Crystal & Space group & Functional & Calculated least direct gap [eV] & expt. \\
\hline
CsCl-type ClRb & - & HSE06 & 6.59 & ClRb (NaCl type, Fm-3m): band gap 8.2 eV \\
BiIO$_{4}$Y$_{2}$ & P4/mmm & HSE06 & 3.08 & - \\